First-principles data

formula	space group	system	functional	remark	result	measured
Ga$_{3}$P$_{2}$As	P3m1	neutral Ga vacancy (V$_{Ga}$) (next to 4 P), 24-atom cell	GGA-PBE	-	net μ$_{spin}$ per cell 1.085 μB; maximum spin magnetic moment on a single atom 0.155 μB	-
BN	-	(110) slab, about 8 Å thick, with Al for the outermost B	revPBE	-	electron affinity 2.53 eV	-
rosiaite-type CaSb$_{2}$O$_{6}$	-	(11$\bar{2}$0) surface, 10.6 Å film	MACE-MPA-0 (machine-learned potential)	-	γ$_{surf}$ 1.26 J m⁻²	-
Cd$_{3}$Hg$_{3}$SeS$_{2}$Te$_{3}$	Cm	-	Stillinger-Weber (force field)	-	isotropic aggregate V$_{S}$ 1.730 km s⁻¹; elastic Debye temperature θ$_{D}$ 186.3 K	-
beta-Si$_{3}$N$_{4}$	-	(0001) surface, 7.3 Å film	GGA-PBE	-	γ$_{surf}$ 2.65 J m⁻²	Si3N4 (phase not stated): mean surface energy = 1.8 J/m² (clean powder surface)
CaLi$_{2}$	I4$_{1}$/amd	Ba atom occupying a Ca lattice site (Ba$_{Ca}$), 1 in 8	PBEsol+D3(BJ)	doubtful: it includes the strain energy of another functional's geometry	substitution energy 0.21 eV	-
chalcopyrite GaAlP$_{2}$	-	(110) surface, 3.9 Å film	HSE06@PBE	-	valence band maximum below the vacuum level 6.29 eV	-
Sn$_{3}$H	-	two-dimensional crystal, with F for the outermost H	GGA-PBEsol	-	work function 6.98 eV	-
RbCuTe	P4/nmm	(100) surface, 11.8 Å film	GGA-PBE	-	electron affinity 2.26 eV	-
Ga$_{2}$AlNP$_{2}$	Imm2	(100) surface, 7.3 Å film	GGA-PBE	-	electron affinity 4.67 eV	-
BaS	P6$_{3}$/mmc	-	MACE-MPA-0 (machine-learned potential)	-	formation enthalpy -1.99 eV per atom	BaS (NaCl type (B1), Fm-3m): formation enthalpy = -440 kJ/mol, or -2.3 eV/atom (298 K)
YAl$_{3}$P$_{2}$N$_{2}$	Cm	-	MACE-MPA-0 (machine-learned potential)	-	cell volume per atom 16.8 Å^3/atom	-
zinc blende GaAs	-	(110) surface, 8.0 Å film	SCAN	doubtful: it includes the strain energy of another functional's geometry	γ$_{surf}$ 0.72 J m⁻²	surface energy = 0.86 J/m² (zinc-blende, (110) face)
MnCo$_{2}$	P$\bar{3}$m1	-	GGA-PBEsol	-	computed band gap 0.00 eV	-
HfZrN$_{2}$	P$\bar{6}$m2	neutral Hf vacancy (V$_{Hf}$), under -1.2% of biaxial strain in the (0001) plane, 36-atom cell, from the pure elements	GGA-PBEsol	-	defect formation enthalpy ΔH$_{f}$ 4.31 eV	-
SnSiGe$_{2}$	P$\bar{4}$m2	-	GGA-PBEsol	-	B$_{0}$ 65 GPa	-